| compound | symmetry | system | theory | remark | result | measured |
|---|---|---|---|---|---|---|
| CuAu-ordered Ga2SbAs | P-4m2 | - | DFT (r2SCAN) | - | computed widest DOS gap near the Fermi level E_F 0.260 eV; computed E_LUMO − E_HOMO 0.260 eV | GaAs0.5Sb0.5 (alloy, F-43m): band gap 0.81 eV |
| HfSnS4 | Imma | I substituting for S (next to 1 Hf and 2 Sn), 1 in 16 | DFT-PBE | - | lattice parameter a 7.353 Å; unit-cell parameter b 7.590 Å; c 10.76 Å; average nearest-neighbor distance at the 3-coordinate dopant site 3.049 Å; ΔV_atom/V_atom 3.843 % | - |
| AlBN₂ | Cm | neutral B monovacancy (site 2 of 2), -0.5% biaxial strain in the (001) plane of the ordered structure, 32-atom supercell | RPBE | - | net spin magnetisation per cell 3 μB; max. atomic spin moment m_s 0.737 μB | - |
| Li₅VP₂O₉ | I4/mcm | neutral native Li interstitial, supercell size: 34 atoms | DFT-PBE | - | net spin magnetisation per cell 5 μB; max. atomic spin moment m_s 1.767 μB | - |
| monoclinic aluminum orthoniobate | C2/m | - | DFT-PBEsol | - | arithmetic mean of the Voigt and Reuss shear moduli 77.78 GPa; E_Hill 204.7 GPa; ν_VRH 0.316; longitudinal sound speed in the polycrystalline material 8.172 km/s; transverse wave speed c_T in a polycrystalline solid 4.238 km/s; Θ_D (elastic) 621.2 K | - |
| TaWMoP₃ | Pm | - | DFT (LDA) | - | lattice parameter a 3.226 Å; unit-cell parameter b 3.204 Å; c 8.558 Å; density 10.58 g/cm3; average nearest-neighbour interatomic distance 2.452 Å; mean separation ⟨d⟩ between phosphorus and its 6 closest neighbors 2.459 Å | - |
| HfSn₂Se₆ | C2/m | 2D sheet, 1 monolayer | DFT (LDA) | doubtful: it includes the strain energy of another functional's geometry | heat of formation -0.6 eV atom⁻¹ | - |
| MnSb₄ | C2/m | - | DFT-PBE | - | DOS within ~0.2 eV of E_F 0.558 states/eV per atom; degree of spin polarisation around E_F -22.34 %; max. atomic spin moment m_s 2.765 μB | - |